| formula | space group | system | theory | remark | result |
|---|---|---|---|---|---|
| amorphous In-Ga oxide (In:Ga = 1:2) | - | Ga atom (neighbours O at 1.81, 1.88 and 2.11 Å; H at 1.63 Å; nearest metal Ga at 2.63 Å; 1.62 Å from the defect) at an O vacancy holding one H (charge 0; as H on metal; the missing O was bonded to 3 Ga; nearest metals Ga at 1.6 Å, Ga at 1.9 Å, Ga at 2.3 Å, In at 3.3 Å and In at 3.7 Å) | HSE06 on r2SCAN geometries | a learned potential made the glass; it may ionize in a larger cell; this form is never the stable one in HSE06 | net s spin on the atom (in its PAW sphere) 0.015 electrons; net p spin on the atom (in its PAW sphere) 0.041 electrons; net d spin on the atom (in its PAW sphere) 0.017 electrons |
| monoclinic β-Ga2O3 (C2/m) with 1.67% of the Ga atoms replaced by Nb (6.3×10²⁰ cm⁻³) | - | ordered neutral dopants, site CN = 6 (O neighbors), undoped-host lattice (r2SCAN), site sym. m, w/o SOC | LAK on r2SCAN geometries | not checked against measurements; dopant states pin the Fermi level, so the carrier count is an estimate | theoretical mean energy of the majority-spin impurity band in the gap (above the valence band edge) 2.86 eV; theoretical bottom of the majority-spin impurity band in the gap (above the valence band edge) 2.86 eV; theoretical top of the majority-spin impurity band in the gap (above the valence band edge) 2.87 eV; filling of the majority-spin impurity band in the gap 100 %; share on Nb of the majority-spin impurity band in the gap 80 %; share on Nb's neighbors of the majority-spin impurity band in the gap 9 % |
| Bi3 supported on 4H-SiC(0001) with one H bonded to every surface Si atom | - | most favorable stacked or standing-up configuration | r2SCAN+rVV10 | - | shortest Bi-Bi distance within the cluster 2.86 Å; shortest distance to a surface H atom 3.22 Å; net Bader charge on the cluster 0.04 e; net Hirshfeld spin moment on the cluster 1.0 μB; adhesion energy against the free cluster frozen in this shape (positive if bound) 0.32 eV |
| reaction Si2H6* → 2 SiH3* on Ir(111) precovered with 2.5 Me-amd per nm² | - | 1.61 nm² cell, Me-amd: N,N'-dimethylacetamidinate | r2SCAN+rVV10//rev-vdW-DF2 | the same calculation in rev-vdW-DF2 missed its lab check on clean surfaces' barriers; a bond is so stretched that an adsorbate may be little more than its pieces; the path may rise further; only an estimate, as no saddle converged | reverse activation barrier from the separately adsorbed products 4.68 eV |
| (110) face of GaAs with no preadsorbed species | - | etch step (*As)(*Br)GaBr2 → the surface without it + GaBr3(g) (GaBr3 leaving; once the site has reacted with 3 Br2), A_cell = 1.35 nm² | r2SCAN+rVV10 | not checked against measurements | reaction energy (to the separated products) 1.11 eV |
| clean (111) surface of aluminum | - | C atom (in C6MoO5; bonded to O and Mo; one of 5 alike) of reacted Mo(CO)6 (split into C6MoO5 (on Al) and O (on Al)), at a coverage of 0.91/nm² | r2SCAN ΔSCF on r2SCAN+rVV10 geometries | not checked against measurements; other products may be lower | core-level C 1s binding-energy shift (relative to C bonded to O and Mo in gaseous hexacarbonylmolybdenum, after adding the adsorbate-free surface's work function) -3.20 eV; initial-state part of the C 1s shift (relative to C bonded to O and Mo in gaseous hexacarbonylmolybdenum, after adding the adsorbate-free surface's work function) -0.98 eV; final-state (screening) part of the C 1s shift (relative to C bonded to O and Mo in gaseous hexacarbonylmolybdenum, after adding the adsorbate-free surface's work function) -2.22 eV |
| monoclinic zirconium(IV) oxide | P21/c | C–Si defect pair (C_O–Si_Zr), lowest-energy structure taken separately for each charge | DD-r2SCAN | its two charges lie on unlike sites or axes; not checked against measurements | transition level above valence band (+2/-2) 3.85 eV; pressure coefficient of the transition level's height above the valence band (+2/-2) 25 meV/GPa; pressure coefficient of the transition level's depth below the conduction band (+2/-2) -23 meV/GPa |
| bare tetragonal SrTiO3(001), SrO-ended | - | ordered monolayer of the phosphonic acid C8H19O3P (R-PO(OH)2 → RPO3H* + H*, R = octyl, H* on a surface anion), 3.3 molecules per square nanometre, with 1 in the computational cell | optB88-vdW on rev-vdW-DF2 geometries | this kind of calculation missed its lab check; such changes were mostly too negative | change in work function on coating (the step in the vacuum level, with no band bending) 1.93 eV |
| B replacing the dangling-bond Si (backed by two Si and one O) near SiO2 on Si(001) | - | 1.3 Å from interface 1 on the Si side | HSE06 | one site in one model; shallow levels aren't counted | stable charge across the gap of Si 0.00 e |
| amorphous In-Ga oxide (In:Ga = 1:5) | - | O atom (bonded to 1 In and 2 Ga; 3.68 Å from the defect) at interstitial H (charge -1; as H on metal; nearest metals Ga at 1.6 Å, Ga at 1.7 Å, Ga at 2.7 Å, Ga at 3.1 Å and Ga at 3.1 Å) | r2SCAN | not checked against measurements; a learned potential made the glass; usually not the lowest form at this charge; without the cell's charged background, about 0.2 eV higher per unit of positive charge; with the core hole its sign may differ | initial-state O 1s binding-energy shift (relative to its element's mean in the defect-free film) -0.34 eV; initial-state O 1s binding-energy shift (relative to the same atom without the defect) -0.34 eV |
| rhodium monosilicide | Pnma | Cr substitutional on Si, rich limits from the elemental reference phases or the onset of spontaneous vacancy formation, neglecting secondary compound phases | optB86b-vdW on r2SCAN geometries | not checked against measurements | solution energy (Rh-rich, Cr from bulk Cr) 1.42 eV; solution energy (Si-rich, Cr from bulk Cr) 2.99 eV |
| hydroxylated monoclinic HfO2(001), with 7.6 bridging OH per nm², then modified (OH replaced by Br: 0.9 per nm²) | - | recoil ejection of HfBr from the surface, single-trajectory MD, 17.0 eV recoil of the whole HfBr group along the outward surface normal, 6 Hf-O bonds to the surface, Hf 2.44 Å below the highest atom, 1.06 nm² cell, 0 K, departing fragment including ligands taken along by the kicked atoms and excluding any that broke off | r2SCAN molecular dynamics | may be off, as the trajectory didn't conserve energy well | rise of the departing fragment (at 14.8 fs) 0.52 Å; rise of the departing fragment (at 31.3 fs) 1.04 Å; rise of the departing fragment (at 47.8 fs) 1.53 Å; rise of the departing fragment (at 65.8 fs) 2.00 Å; rise of the departing fragment (at 88.3 fs) 2.52 Å; rise of the departing fragment (at 115.3 fs) 3.01 Å |
| NaCl-type ZnO with 25% Li and 25% Y substitution on the cation sublattice | - | σ = 0, single SQS configuration, Zn24Li12Y12O48 | r2SCAN+rVV10 | - | effective coordination number of O 5.4; mean bond length of O 2.172 Å |
| a-GaZnO (Ga:Zn = 5:1) | - | O atom (neighbours Ga at 1.91 Å (which has 4 O), Zn at 2.03 Å (4 O), Ga at 2.13 Å (5 O), Ga at 2.21 Å (5 O); 3.1 Å from the defect) at an O vacancy (charge +2; the missing O was bonded to 2 Ga and 1 Zn; nearest metals Zn at 2.2 Å, Ga at 2.4 Å, Ga at 2.9 Å, Zn at 3.3 Å and Ga at 3.3 Å), convolved with a 1 eV broadening function, energies calibrated on the observed peak of ZnO | r2SCAN with half a core hole | such values missed their lab check; a learned potential made the glass; includes a lasting rearrangement of the glass | onset of the O K-edge absorption (where the cross-section reaches 0.25 Mb) 532.57 eV; centroid of the O K-edge absorption (over 528 to 548 eV) 538.75 eV; peak energy of the O K-edge absorption (1st of 3 peaks) 534.4 eV; peak energy of the O K-edge absorption (2nd of 3 peaks) 538.8 eV; peak energy of the O K-edge absorption (3rd of 3 peaks) 540.8 eV |
| gas-phase formation of Ru(SiCl3)F4 and HF from RuF5 and SiHCl3 by silylation | - | - | r2SCAN-D4//ωB97X-D3(BJ) | not checked against measurements; a far lower saddle may exist | activation enthalpy at 298 K (from separated reactants, quartet path) 49.9 kJ/mol |
| surface-hydroxylated anatase TiO2(001) (4.7 OH_t/nm²) | - | C atom (in C6H16N2Ti; bonded to 3 H and N; 2.3 Å above the adsorbate-free surface's top heavy atom) of the adsorbed product of the step O-H* + O-Ti(NEtMe)3* → (O)2Ti(NEtMe)2* + HNEtMe (earlier: Ti(NEtMe)4 binds at O-H and loses NEtMe as HNEtMe), at a coverage of 0.78/nm² | r2SCAN ΔSCF on r2SCAN+rVV10 geometries | its lab check passed, but had no case like this; the real surface's full reconstruction is left out; the product may have lower forms | core-level C 1s binding energy (from the vacuum level of the adsorbate-free surface, calibrated to one measured line) 291.04 eV |